DFT results

According to r2SCAN+rVV10, HfBe₁₂ (I4/mmm) has a volume of 8.9 Å^3/atom. According to r²SCAN, VRh₆GaH₂ (Fm3̄m) has a volume of 11.4 Å^3/atom.